Calculated properties

## CoRh<sub>2</sub> (Fm-3m, No. 225)
r²SCAN results
magnetic moment per atom: 1.40 μ_B/atom